First-principles data

PBEsol gives Cd3As2O8 (space group #2) (in the unit cell of Cu3As2O8) a frequency of the lowest Γ-point optical mode (negative values denote imaginary frequencies) of -64.12 cm-1.
PET-OMat-S+D3(BJ) (machine-learned potential) predicts that Ac2SH4 (space group #166) has a frequency of the lowest Γ-point optical mode (negative values denote imaginary frequencies) of 67.74 cm-1.
r2SCAN predicts that Cd3HgZn2Te6 (space group #8) (biaxially strained by +3% in the (100) plane, cell otherwise fixed) has a frequency of the lowest Γ-point optical mode (negative values denote imaginary frequencies) of 26.94 cm-1.
r2SCAN+D3(BJ) predicts that GaBrI2 (space group C2/m) (at 3 GPa) has a frequency of the lowest Γ-point optical mode (negative values denote imaginary frequencies) of 33.51 cm-1.
PET-OMAD-S (machine-learned potential) predicts that ordered Ga0.5Al0.5P (space group #166) (biaxially strained by +3% in the (0001) plane, cell otherwise fixed) has a frequency of the lowest Γ-point optical mode (negative values denote imaginary frequencies) of 54.35 cm-1.
r2SCAN predicts that SrS2 (space group #71) (in the unit cell of BaS2) (remark: doubtful: two programs disagree under PBEsol) has a frequency of the lowest Γ-point optical mode (negative values denote imaginary frequencies) of 84.07 cm-1.
rVV10 predicts that ordered SnS0.5SeTe0.5 (space group #156) has a frequency of the lowest Γ-point optical mode (negative values denote imaginary frequencies) of 23.53 cm-1.
PET-MAD-S 1.6+D3(BJ) (machine-learned potential) gives MgSe (space group #160) (uniaxially strained by +1.6% along [1-100]) a frequency of the lowest Γ-point optical mode (negative values denote imaginary frequencies) of 50.66 cm-1, an isotropic average of the lattice thermal conductivity tensor at 300 K of 16.94 W/m·K, a κ_ph(300 K) perpendicular to the c axis of 18.05 W/m·K, a lattice thermal conductivity in the c direction at 300 K of 14.72 W/m·K and a Tr(κ_L)/3 at 300 K with zero isotopic mass variance of 18.48 W/m·K.
GFN1-xTB (tight binding) predicts that TiZr2S2Se4 (space group #12) (biaxially strained by +2.25% in the (010) plane, cell otherwise fixed) (remark: doubtful: it relaxed to a cell whose proportions differ from the given one's by over 8%) has a frequency of the lowest Γ-point optical mode (negative values denote imaginary frequencies) of 44.21 cm-1.
PET-OMat-S (machine-learned potential) gives L12 PtNi3 (space group Pm-3m) (+1.5% biaxial strain in the (001) plane, other dimensions held) a frequency of the lowest Γ-point optical mode (negative values denote imaginary frequencies) of 139.9 cm-1.
SOGGA gives ordered K0.5Na0.5ZnAs (space group #164) a frequency of the lowest Γ-point optical mode (negative values denote imaginary frequencies) of 48.45 cm-1.
PBEsol predicts that BaCu2Al3 (space group #191) has a frequency of the lowest Γ-point optical mode (negative values denote imaginary frequencies) of 100.9 cm-1, a phonon-limited basal-plane resistivity at 300 K of 22.56 μΩ·cm, a c-axis resistivity due to electron-phonon scattering at 300 K of 13.55 μΩ·cm, an electron-phonon interaction constant lambda of 0.371 and an electron MFP at 300 K of 8.666 nm.
PET-OMAD-S (machine-learned potential) predicts that NaCu3SSe (space group #156) has a frequency of the lowest Γ-point optical mode (negative values denote imaginary frequencies) of 31.62 cm-1.
PBEsol predicts that SnPb3C2Ge2 (space group #25) has a frequency of the lowest Γ-point optical mode (negative values denote imaginary frequencies) of 25.50 cm-1.
PET-OMAD-S (machine-learned potential) predicts that CaY3Pt4Mg2 (space group #5) has a frequency of the lowest Γ-point optical mode (negative values denote imaginary frequencies) of 66.46 cm-1.
CHGNet 0.3.0 (machine-learned potential) predicts that ordered Ga0.25In0.75As (space group #164) (applied [1-100]–[0001] shear of +4.5%) has a frequency of the lowest Γ-point optical mode (negative values denote imaginary frequencies) of -123.4 cm-1.